Computed values

When MgO is calculated with AFQMC, the cohesive energy per atom is 5.182 eV atom⁻¹. Experimentally, MgO (Fm-3m) has a cohesive energy of 998.57 kJ/mol (standard enthalpy of atomisation at 298 K).
When CdMgO2 in P4/mmm is calculated with AFQMC, the cohesive energy per atom is 4.059 eV atom⁻¹.